| formula | system | functional | remark | initial-state indium 1s core-electron binding energy minus its mean value in the film without defects [eV] | initial-state indium 1s core-electron binding energy minus that of the same atom without the defect [eV] |
|---|---|---|---|---|---|
| InGaZnO4 (amorphous, low density, 5.53 g/cm³) | In atom (neighbours O at 2.05, 2.07, 2.18, 2.19 and 2.23 Å; nearest metal In at 3.14 Å; 2.35 Å from the defect) at an O vacancy (charge +2; the missing O was bonded to 3 In; nearest metals In at 2.3 Å, In at 2.4 Å, In at 3.0 Å, Ga at 3.5 Å and In at 3.6 Å) | r2SCAN | not checked against measurements; a learned potential made the glass; includes a lasting rearrangement of the glass; without the cell's charged background, about 0.2 eV higher per unit of positive charge; with the core hole its sign may differ | 0.17 | 0.81 |